DFT results

DFT-PBEsol run on In4Al3Sb7 (R3m), R3m order with 43% unlike pairs finished: calculated band gap = 0.3 eV
r²SCAN-L run on Ni5Sn (Cmmm), +3% biaxial strain in the (001) plane finished: calculated band gap = 0.0 eV